Crystal	Case	Method	Remark	Result
the reaction SiCl3* → SiCl2* + Cl* on Ni/Si-terminated NiSi(111)	-	harmonic transition-state theory on r²SCAN+rVV10//rev-vdW-DF2	the same calculation in rev-vdW-DF2 missed its lab check on barriers	log10 of the forward rate constant in s⁻¹ (200 °C) 11.0; log10 of the forward rate constant in s⁻¹ (300 °C) 11.3; log10 of the forward rate constant in s⁻¹ (400 °C) 11.5; log10 of the backward rate constant in s⁻¹ (300 °C, per site at unit coverages) 5.0
CF4 on wurtzite-type ZnO(10-10) bearing 3.0 singly coordinated OH, 3.0 bridging OH and 3.0 molecular H2O per nm²	molecularly adsorbed at 0.75 per nm²	RPBE-D3//r²SCAN+rVV10	not checked against measurements	adsorption energy (negative if bound) -0.17 eV